Simulation summary

Pd11Ag24Po [Cm], dilute Po solute
functional: r2SCAN meta-GGA
remark: with the Po on Ag
impurity solution enthalpy: 0.39 eV
E$_{sol}$(dopant) at the solubility limit: 0.87 eV
ΔV per solute atom: 12.0 Å3
solute-vacancy binding energy: 0.35 eV

NaSiSe$_{2}$ [P2/m, monoclinic]
functional: r²SCAN+rVV10
magnetization M: 0.00 μB per atom